Calculated properties

crystal & system & theory & remark & result \\
\hline
clean cobalt (0001) surface & reaction OMe* + H* → MeOH (ligand's removal by adsorbed hydrogen; following MeOH → OMe* + H*), 0.84 nm² supercell & r2SCAN+rVV10 & - & zero point energy correction to the activation barrier from the path's start -0.09 eV; change in zero-point energy on reaction to the separated products 0.07 eV \\
α-quartz SiO2(10-10) with 7.6 vicinal silanols per nm² & etch step (*O)3Si(OH) + HF(g) + NH3(g) → (*O)3SiF + H2O(g) + NH3(g) (HF replacing OH, with NH3 as the proton's relay), 1.31 nm² cell & r2SCAN+rVV10 & a proton is already shared or passed in the adsorbed state; the saddle covers only a later part of the step & zero-point energy term ΔZPE in the reaction barrier from the adsorbed state -0.08 eV \\
H/Ge(100)-(2×1) with H-Ge-Ge-H dimers & etch step (*Ge)2(*GeH)GeH + H2O(g) → (*Ge)2GeH(OH) + *GeH2 (H2O breaking the Ge-Ge dimer bond), cell area 1.28 nm² & r2SCAN+rVV10 & - & zero-point energy term ΔZPE in the reaction barrier from the adsorbed state 0.00 eV; zero-point contribution to the adsorption energy of the reactant 0.04 eV \\
clean Si$_{0.5}$Ge$_{0.5}$(001)-(2×1) strained to Si (−2.0%) & reaction SiH3CH3(g) → SiH2CH3* + H* (dissociative adsorption; SiH2CH3 goes to the Ge atom and H to the Si atom) at the two atoms of one dimer (bare Si and bare Ge), 2.36 nm² supercell & r2SCAN+rVV10 & one random arrangement of the alloy & ZPE shift of the forward reaction barrier, from the adsorbed state -0.03 eV; ΔZPE of the transition state relative to the separated reactants 0.00 eV; ZPE contribution to the adsorption energy of the precursor state before reaction 0.03 eV; zero-point vibrational energy (ZPVE) correction to the reaction energy of the product relative to the separated reactants 0.04 eV \\